At the r2SCAN level, Mg<sub>2</sub>Cd<sub>3</sub>S<sub>4</sub>Se (space group Imm2, no. 44) (remark: doubtful) shows a harmonic mean of the directional hole effective masses of 0.531 m_e. At the r2SCAN level, Zn2HfSiO6 (space group R3) (remark: doubtful) shows a harmonic mean of the directional hole effective masses of 3.879 m_e.